| crystal | symmetry | method | remark | alloy formation enthalpy from the I-4m2 parent compounds CdZn2STe2 and HgZn2STe2 [meV/atom] |
|---|---|---|---|---|
| CdHgZn4S2Te4 | No. 21 | r2SCAN+D3(BJ) | doubtful: it includes the strain energy of another functional's geometry | -0.013 |